Computed values

crystal & system & theory & remark & C-H separation at the saddle point for the dissociating bond [angstrom] & modulus of the imaginary harmonic frequency of the transition structure on a rigid slab [cm-1] & Bader charge on the adsorbate in the transition state (net) [e] & ZPE(TS) − ZPE(reactant state) [eV] \\
\hline
the reaction Ru(C2H5)Cp(CO)2* → Ru(cyclo[CCHCHCHCH])(C2H5)(CO)2* + H* on Ru(10-15) precovered with 8.9 CO per nm² & 1.69 nm² cell & rev-vdW-DF2 & the barrier may be far too high, as the path may not begin at the reactant's lowest pose & 1.55 & 863 & -0.39 & -0.16 \\